Simulation summary

ωB97M-V/SMD//B3LYP-D4 with no outer waters predicts that the aqueous species Mn(C6H5N3)(H2O)5²⁺ (octahedral, sextet, ligand bound by 1 ring N, protonated at ring N; ligand, in any protonation state: benzotriazole) has an intrinsic atomic orbital (IAO) charge of the Mn atom of 1.46 e, an intrinsic atomic orbital charge on the benzotriazole ligand of 0.12 e, an IAO group charge averaged over the water ligands of 0.08 e, an IAO partial charge of the most positively charged hydrogen atom of 0.435 e and a spin population at the Mn center of 4.81.
PBEsol + Kubo-Greenwood predicts that random substitution of nickel by aluminum in Ni2Al3 (P-3m1) (c = 12.0/100 per lattice site, or 30% relative to Ni sites only, static ions, directional average) (remark: not checked against measurements; many defects may have changed form on relaxing) has a residual electrical resistivity of 72.0 μΩ-cm and a concentration-normalised residual resistivity of the defects of 6.0 μΩ cm per % of sites.
LDA on r²SCAN+rVV10 geometries predicts that a shorted capacitor of polar (Pca21) Hf0.5Zr0.5O2 (111) between Rh(111) electrodes (6 cation planes thick, ordered alloy, fcc Rh strained to fit the film, abrupt single-domain model, polarization counted from cubic fluorite) (remark: the same calculation in r2SCAN+rVV10 missed its lab check; includes any change in the interface's bonding) has an n-type SBH difference between polarization states (away from minus toward the electrode) of -0.08 eV.
r²SCAN gives an O atom (bonded to 2 In, 1 Ga and 1 Zn; 3.02 Å from the defect) at an O vacancy (charge 0; the missing O was bonded to 2 In and 1 Ga; nearest metals Ga at 1.1 Å, In at 2.0 Å, In at 3.0 Å, Zn at 3.2 Å and In at 3.6 Å) in amorphous InGaZnO4 cooled from the melt at 270 K/ps (remark: not checked against measurements; a learned potential made the glass; includes a lasting rearrangement of the glass; with the core hole its sign may differ) an initial-state ΔBE(O 1s) vs. the O mean in the defect-free film of -0.11 eV and an initial-state oxygen 1s core-electron binding energy minus that of the same atom without the defect of -0.25 eV.
ωB97M-V//PBE0-D3(BJ) gives gaseous VCl3(NEt2) a ground-state spin multiplicity, M = 2S + 1 of 2.
LAK on r²SCAN geometries gives an In atom (bonded to 5 O; 3.62 Å from the defect) at interstitial H (charge -1; as H on metal; nearest metals In at 1.8 Å, In at 2.5 Å, In at 2.9 Å, In at 3.2 Å and Zn at 3.3 Å) in amorphous multicomponent oxide with In, Ga and Zn cations in a mole ratio of 2:1:3 (remark: such values missed their lab check, which had only other elements; a learned potential made the glass; usually not the lowest form at this charge) a ¹¹⁵In quadrupole coupling C_Q (eQV_zz/h) of -224 MHz.
r²SCAN-D4//ωB97X-D3(BJ) predicts that the gas-phase ion-pair formation e⁻ + MoCl3(OEt) → MoCl3⁻ + OEt⁺ (rearranged) + e⁻ (remark: not checked against measurements) has a reaction threshold energy from thermochemistry at 0 K of 7.48 eV.
ωB97M-V//ωB97X-D3(BJ) gives the gas-phase reaction Mo(cyclo[CH2CHCHCHCHCHCH])(CO)2 + B(OH)(OSiH3)2 → MoH(cyclo[CH2CHCHCHCHCHCH])(OB(OSiH3)2)(CO)2 (second reactant: a molecular model of boron's hydroxyl; surface modeled: silica) (remark: not checked against measurements) an activation enthalpy at 298 K relative to the separated reactants on the singlet surface of 2.8 kJ mol⁻¹.